Simulation summary

| Crystal | Space group | System | Method | Result |
|---|---|---|---|---|
| C6H6Se6 | P2_1/c | using the C6H6S6 cell parameters | r2SCAN+D3(BJ) | mh* (harmonic average over directions) 1.424 m0 |
| V8Au | I4/mmm | - | DFT (LDA) | near-Fermi-level density of states (DOS, window half-width ≈ 0.2 eV) 1.023 states/eV per atom |